Q: What does rev-vdW-DF2 on r²SCAN+rVV10 geometries give for one Ga adatom on unsupported graphene with a tri-vacancy (remark: the same calculation in r2SCAN+rVV10 missed its lab check; the path didn't fully converge)?
A: The ETS − E_free atom for penetration through the sheet is -3.04 eV and the energy at the top of the pass-through path measured from the adatom state on the pristine monolayer is -2.02 eV.

Task: estimate the r²SCAN+rVV10 result for single Mo atom on freestanding pristine monolayer GaSe (remark: this method missed its lab check; the top is a crossing of two electronic states).
Answer: ETS − E_free atom for penetration through the sheet -0.22 eV and ETS for penetration vs. bulk Mo 5.77 eV

Task: estimate the r²SCAN+rVV10 result for Re adatom on a free-standing 1T-SnS2 monolayer with a nearest-neighbour S divacancy across the layer, one vacancy in the top and one in the bottom face (remark: this method missed its lab check; the top is a crossing of two electronic states; a second code binds it more weakly).
Answer: ETS − E_free atom for penetration through the sheet -4.38 eV

Task: estimate the r²SCAN+rVV10 result for one Cl atom on freestanding N-doped porous graphene (one C₆ ring removed, N substituting for the 6 rim atoms) (remark: not checked against measurements; roughly relaxed, and needn't be a minimum or a saddle).
Answer: energy relative to the free atom (held at the neck of the widest channel) 0.07 eV

Task: estimate the rev-vdW-DF2 on r²SCAN+rVV10 geometries result for one Fe atom on a free-standing graphene membrane from which one C atom has been removed (remark: the same calculation in r2SCAN+rVV10 missed its lab check; an electronic state is unsure).
Answer: ETS − E_free atom for penetration through the sheet -4.52 eV and energy at the top of the pass-through path measured from the adatom state on the pristine monolayer -3.98 eV

Q: What does r²SCAN+rVV10 give for W adatom on a free-standing 1T-PtS2 monolayer with a nearest-neighbour S divacancy across the layer, one vacancy in the top and one in the bottom face (remark: this method missed its lab check; the empty opening is metastable)?
A: The ETS − E_free atom for penetration through the sheet is -6.04 eV and the ETS for penetration vs. bulk W is 2.32 eV.

Task: estimate the RPBE on r²SCAN+rVV10 geometries result for 1T-PtS2 monolayer, free-standing, with one top-side S point vacancy and one Fe atom (remark: the same calculation in r2SCAN+rVV10 missed its lab check).
Answer: ETS − E_free atom for penetration through the sheet -1.40 eV and energy at the top of the pass-through path measured from the adatom state on the pristine monolayer 0.26 eV

Q: What does RPBE on r²SCAN+rVV10 geometries give for one Nb atom on free-standing monolayer 1T-PtS2 with one S vacancy in the upper face (remark: the same calculation in r2SCAN+rVV10 missed its lab check)?
A: The ETS − E_free atom for penetration through the sheet is -4.25 eV.

Q: What does HSE06+rVV10 on r²SCAN+rVV10 geometries give for isolated Ta atom on a suspended pristine 1T-SnS2 monolayer (remark: the same calculation in r2SCAN+rVV10 missed its lab check; may not be converged)?
A: The ETS − E_free atom for penetration through the sheet is -5.07 eV.

Q: What does RPBE on r²SCAN+rVV10 geometries give for 1T-HfSe2 monolayer, free-standing, with one top-side Se point vacancy and one Mg atom (remark: the same calculation in r2SCAN+rVV10 missed its lab check; may not be converged)?
A: The ETS − E_free atom for penetration through the sheet is 1.28 eV and the energy at the top of the pass-through path measured from the adatom state on the pristine monolayer is 2.07 eV.

Task: estimate the HSE06+rVV10 on r²SCAN+rVV10 geometries result for single Nb atom on freestanding 1H-WSe2 monolayer with one Se vacancy in the top Se layer (remark: the same calculation in r2SCAN+rVV10 missed its lab check; the top is a crossing of two electronic states).
Answer: ETS − E_free atom for penetration through the sheet -1.46 eV and energy at the top of the pass-through path measured from the adatom state on the pristine monolayer 0.31 eV

Q: What does HSE06+rVV10 on r²SCAN+rVV10 geometries give for Mo adatom on a free-standing 1T-PtS2 monolayer with a nearest-neighbour S divacancy across the layer, one vacancy in the top and one in the bottom face (remark: the same calculation in r2SCAN+rVV10 missed its lab check; includes a lasting relaxation of the sheet; the empty opening is metastable)?
A: The ETS − E_free atom for penetration through the sheet is -3.06 eV and the energy at the top of the pass-through path measured from the adatom state on the pristine monolayer is -1.59 eV.

Q: What does RPBE on r²SCAN+rVV10 geometries give for single V atom on freestanding pristine monolayer GaSe (remark: the same calculation in r2SCAN+rVV10 missed its lab check; the highest hop lies on one face, not in the crossing)?
A: The ETS − E_free atom for penetration through the sheet is -0.81 eV.

Task: estimate the r²SCAN+rVV10 result for single Nb atom on suspended graphene with a hexavacancy (one C6 ring missing) whose 6 rim atoms are each saturated with one F (remark: this method missed its lab check).
Answer: ETS − E_free atom for penetration through the sheet -1.18 eV, ETS for penetration vs. bulk Nb 5.58 eV and energy at the top of the pass-through path measured from the adatom state on the pristine monolayer 0.06 eV

Task: estimate the r²SCAN+rVV10 result for isolated K atom on a suspended pristine 1T-HfSe2 monolayer (remark: this method missed its lab check; may not be converged).
Answer: ETS − E_free atom for penetration through the sheet 3.68 eV and ETS for penetration vs. bulk K 4.60 eV

Q: What does rev-vdW-DF2 on r²SCAN+rVV10 geometries give for single Al atom on free-standing ML 1H-MoTe2 with one empty Te column (remark: the same calculation in r2SCAN+rVV10 missed its lab check; may not be converged)?
A: The ETS − E_free atom for penetration through the sheet is -2.19 eV and the energy at the top of the pass-through path measured from the adatom state on the pristine monolayer is -0.87 eV.